DFT results

Within DFT (LDA), Lu-doped wurtzite AlN with Lu on 16.7% of cation sites ((0001) film, +1% biaxial strain, one Al40Lu8N48 SQS, single-domain) (remark: not checked against measurements) is found to have a stiffness tensor element c11 of 318 GPa, a stiffness tensor element c12 of 137 GPa, a stiffness tensor element c13 of 125 GPa, a stiffness tensor element c33 of 254 GPa and a stiffness tensor element c44 of 105 GPa.